- Hf₂CuGe₄ (Cmcm, #63): r2SCAN, for the best-conducting or the mean polarisation (remark: above a zero of ε1 at 0.70 eV that is too damped to count) energy of the lowest plasmon for the best-conducting or the mean polarisation 18.52 eV
- SrNbO₃ (Pnma, #62): r2SCAN, for the best-conducting or the mean polarisation energy of the lowest plasmon for the best-conducting or the mean polarisation 2.22 eV
- Sr₄Nb₅O₁₅ (C2/m, #12): r2SCAN+rVV10, for the best-conducting or the mean polarisation energy of the lowest plasmon for the best-conducting or the mean polarisation 1.95 eV
- NaFe₄Sb₁₂ skutterudite, wavelength: 633, thickness: 10: r2SCAN, for the best-conducting or the mean polarisation (remark: above a zero of ε1 at 0.22 eV that is too damped to count) energy of the lowest plasmon for the best-conducting or the mean polarisation 16.25 eV
- YCuSb2 (P4/nmm): r2SCAN+rVV10, for the best-conducting or the mean polarisation (remark: above a zero of ε1 at 2.12 eV that is too damped to count) energy of the lowest plasmon for the best-conducting or the mean polarisation 15.25 eV
- LiLa3Se4 (Pm-3m), wavelength: 633, thickness: 10: PBEsol, for the best-conducting or the mean polarisation (remark: above a zero of ε1 at 1.49 eV that is too damped to count) energy of the lowest plasmon for the best-conducting or the mean polarisation 12.61 eV
- TiTa₂C₃ (P-3m1, #164): r2SCAN, for the best-conducting or the mean polarisation (remark: above a zero of ε1 at 2.07 eV that is too damped to count) energy of the lowest plasmon for the best-conducting or the mean polarisation 23.36 eV
- LaRhIn₂ (Cmcm, #63): r2SCAN+rVV10, for the best-conducting or the mean polarisation (remark: above a zero of ε1 at 1.11 eV that is too damped to count) energy of the lowest plasmon for the best-conducting or the mean polarisation 12.65 eV
- HoTaC2 (R-3m), wavelength: 633, thickness: 10: PBEsol, for the best-conducting or the mean polarisation (remark: above a zero of ε1 at 0.98 eV that is too damped to count) energy of the lowest plasmon for the best-conducting or the mean polarisation 19.82 eV
- Ti₅ON₄ (Immm, #71), wavelength: 633, thickness: 10: r2SCAN, for the best-conducting or the mean polarisation (remark: above a zero of ε1 at 3.20 eV that is too damped to count) energy of the lowest plasmon for the best-conducting or the mean polarisation 12.43 eV
- CaCu5-type LaNi5 (P6/mmm): r2SCAN, for the best-conducting or the mean polarisation energy of the lowest plasmon for the best-conducting or the mean polarisation 8.51 eV
- HfZr5N4 (C2/m): r2SCAN, for the best-conducting or the mean polarisation (remark: above a zero of ε1 at 1.42 eV that is too damped to count) energy of the lowest plasmon for the best-conducting or the mean polarisation 15.63 eV
- BaPd₂Sn (Pmmn, #59): r2SCAN, for the best-conducting or the mean polarisation (remark: above a zero of ε1 at 3.24 eV that is too damped to count) energy of the lowest plasmon for the best-conducting or the mean polarisation 9.47 eV
- CuCrVS4 (Imma): r2SCAN, for the best-conducting or the mean polarisation (remark: above a zero of ε1 at 1.09 eV that is too damped to count) energy of the lowest plasmon for the best-conducting or the mean polarisation 20.92 eV
- LiHg₃ (P6₃/mmc, #194): r2SCAN, for the best-conducting or the mean polarisation energy of the lowest plasmon for the best-conducting or the mean polarisation 7.88 eV
- Cs₂Rb₄O (I4/mmm, #139): r2SCAN, for the best-conducting or the mean polarisation energy of the lowest plasmon for the best-conducting or the mean polarisation 2.50 eV